Simulation summary

formula & space group & theory & lowest optical phonon at the zone centre (negative if imaginary) [cm⁻¹] \\
\hline
La2Zr2O5Te2 & I4/mmm & GGA-PBEsol & 43.16 \\
Cs$_{2}$TeO$_{2}$F$_{4}$ & #12 & GGA-PBEsol & 48.02 \\
Hf-Zr-Co compound Hf$_{4}$ZrCo$_{5}$ & #123 & MACE-MPA-0 (machine-learned potential) & 35.91 \\
NaMg$_{2}$AlS$_{4}$ (sodium magnesium aluminum sulfide) & #121 & GGA-PBEsol & 107.1 \\
Ru2Co3Ni2 & R3m & PET-OMat-S (machine-learned potential) & 60.74 \\
Ti-Fe-Rh compound Ti$_{3}$FeRh$_{2}$ & #123 & MACE-MPA-0 (machine-learned potential) & 64.56 \\
Ti-Ir-Co compound Ti$_{3}$IrCo$_{2}$ & #123 & GGA-PBEsol & 84.24 \\
MgHgZnS$_{3}$ (magnesium mercury zinc sulfide) & #44 & GGA-PBEsol & 36.57 \\